Computed values

According to DFT-HSE06, Se-site S (S_Se) in Sc₃Bi₂Se (C2/m, No. 12) (1 in 6) has a density of states within about 0.4 eV of the Fermi level of 0.346 states/eV per atom.
At the AM05 level, IrPt11Pd8Si10 (C2) shows a density of states within about 0.4 eV of the Fermi level of 0.379 states/eV per atom.
According to HSE12s, a neutral vacant Au site (Va_Au) (12-fold site) in Au₇AgGa₂Sb₂ (I4/mmm, No. 139) (24-atom cell) has a density of states within about 0.4 eV of the Fermi level of 0.376 states/eV per atom.
According to DFT-PBEsol, Mn₈Co₄Si₃Ge (P4̄3m, No. 215) has a density of states within about 0.4 eV of the Fermi level of 0.731 states/eV per atom, a spin polarisation near the Fermi level of 67.89 % and a largest spin moment on one atom of 2.582 μB.
At the PBEsol+D3(BJ) level, a neutral Ga-on-Sb antisite in Ca4GaSb (P4/mmm) (24-atom cell) shows a density of states within about 0.4 eV of the Fermi level of 0.655 states/eV per atom.
According to DFT-HSE06, a neutral vacant Ge site (Va_Ge) (site 4 of 5) in ordered Ge₂.₅Si₂.₅C (P1, No. 1) (24-atom cell) has a density of states within about 0.4 eV of the Fermi level of 0.153 states/eV per atom.
At the DFT-PBEsol level, Ga substituting for Sb in Zr6PtSb2 (P31m) (1 in 12) shows a density of states within about 0.4 eV of the Fermi level of 0.771 states/eV per atom.
According to DFT-PBEsol, Bi-site Nb (Nb_Bi) in anti-ThCr2Si2-type La₂BiO₂ (1 in 5) has a density of states within about 0.4 eV of the Fermi level of 0.386 states/eV per atom.
According to DFT-HSE06, Zr₄NiS₈ (C2/m, No. 12) has a density of states within about 0.4 eV of the Fermi level of 0.219 states/eV per atom.
At the DFT-PBEsol level, CaYZn₁₀ (Pmmm, No. 47) shows a density of states within about 0.4 eV of the Fermi level of 0.323 states/eV per atom.
According to DFT-HSE06, LaYSc₆ (P6̄m2, No. 187) has a density of states within about 0.4 eV of the Fermi level of 1.331 states/eV per atom, a shear modulus (Hill average) of 21.70 GPa, a Young's modulus (Hill average) of 56.46 GPa, an elastic constant C11 of 74.56 GPa, an elastic constant C12 of 36.55 GPa and an elastic constant C13 of 27.79 GPa.
According to DFT-PBEsol, Fe-site Pt (Pt_Fe) in L12 Fe₃Ga (4.17% Pt) has a density of states within about 0.4 eV of the Fermi level of 0.681 states/eV per atom, a spin polarisation near the Fermi level of -25.77 %, a net spin moment of the cell of 53.53 μB and a largest spin moment on one atom of 2.427 μB.
According to DFT-HSE06, Ti-site W (W_Ti) (4-fold site) in ZrTi₂NiSi₄ (Pm, No. 6) (12.5% W) has a density of states within about 0.4 eV of the Fermi level of 0.371 states/eV per atom.
At the DFT-PBEsol level, C-site Ge (Ge_C) (next to 2 Hf and 4 Ti) in Ti₃Hf₂C₂N₃ (C2, No. 5) (1 in 10) shows a density of states within about 0.4 eV of the Fermi level of 0.346 states/eV per atom.
According to DFT-PBEsol, hexagonal hafnium diboride has a density of states within about 0.4 eV of the Fermi level of 0.092 states/eV per atom.
According to DFT-r2SCAN, MgCu₅ (P6/mmm, No. 191) has a density of states within about 0.4 eV of the Fermi level of 0.318 states/eV per atom.
At the vdW-DF3-opt1 level, Ti₂TaMoPt₄Al₈ (Fmm2, No. 42) shows a density of states within about 0.4 eV of the Fermi level of 0.719 states/eV per atom.
According to DFT-PBEsol, Sc₃PTe (P2₁/m, No. 11) (remark: doubtful: it relaxed to a cell whose proportions differ from the given one's by over 8%) has a density of states within about 0.4 eV of the Fermi level of 0.814 states/eV per atom.
According to HISS, Ir₄CuAlGa₂ (Amm2, No. 38) has a density of states within about 0.4 eV of the Fermi level of 0.196 states/eV per atom.
According to r2SCAN+SOC, Ru-site Sb (Sb_Ru) (site 1 of 2) in 9R-barium ruthenate (R3̄m, No. 166) (1 in 6) has a density of states within about 0.4 eV of the Fermi level of 0.512 states/eV per atom.
At the DFT-HSE06 level, a neutral vacant Pd site (Va_Pd) (site 2 of 2) in Pd₃Cu₃Sn₂ (Pmm2, No. 25) (32-atom cell) shows a density of states within about 0.4 eV of the Fermi level of 0.279 states/eV per atom.
According to rVV10, Se substituting for I in ZrIBr2 (Amm2) (1 in 8) has a density of states within about 0.4 eV of the Fermi level of 0.405 states/eV per atom.
At the DFT-r2SCAN level, a neutral N interstitial in Hf2TiGe2 (P4/mbm) (30-atom cell) shows a density of states within about 0.4 eV of the Fermi level of 0.562 states/eV per atom.
According to DFT-PBEsol, Fe-site Co (Co_Fe) in D019 Fe₃Ge (P6₃/mmc, No. 194) (1 in 18) has a density of states within about 0.4 eV of the Fermi level of 0.891 states/eV per atom, a spin polarisation near the Fermi level of -26.18 %, a net spin moment of the cell of 36.06 μB and a largest spin moment on one atom of 2.151 μB.
According to HSEsol, a neutral Sb-on-Se antisite (Sb_Se) in Cu₃SbSe₄ (P4̄3m, No. 215) (32-atom cell) has a density of states within about 0.4 eV of the Fermi level of 0.248 states/eV per atom.
According to DFT-HSE06, Ta₃C₂ (R3̄m, No. 166) has a density of states within about 0.4 eV of the Fermi level of 0.262 states/eV per atom.
According to DFT-HSE06, In-site Al (Al_In) in Mg₆RhIn₂ (P31m, No. 157) (1 in 12) (remark: doubtful) has a density of states within about 0.4 eV of the Fermi level of 0.322 states/eV per atom.
According to DFT-HSE06, C-site S (S_C) in Hf₂TlC MAX phase (25% S) has a density of states within about 0.4 eV of the Fermi level of 0.272 states/eV per atom.
According to DFT-r2SCAN, Co-site Au (Au_Co) (next to 9 Co and 3 Rh) in RuRh₂Co₂ (P3m1, No. 156) (8.33% Au) has a density of states within about 0.4 eV of the Fermi level of 1.109 states/eV per atom, a spin polarisation near the Fermi level of -12.13 %, a net spin moment of the cell of 22.69 μB and a largest spin moment on one atom of 2.007 μB.
According to DFT-r2SCAN, Zr₂Nb₂Ru (R3m, No. 160) has a density of states within about 0.4 eV of the Fermi level of 0.965 states/eV per atom and an energy of mixing from Zr4Ru and Nb4Ru in the R-3m structure of 84.82 meV/atom.
According to r2SCAN+rVV10, substitutional Ir (Ir_Pt) in platinum (Pt) (Fm3̄m, No. 225) (1 in 27) has a density of states within about 0.4 eV of the Fermi level of 1.448 states/eV per atom.
According to DFT-r2SCAN, a neutral vacant C site (Va_C) (4-fold site) in SnSi₅C₂Ge₄ (P3m1, No. 156) (36-atom cell) has a density of states within about 0.4 eV of the Fermi level of 0.231 states/eV per atom.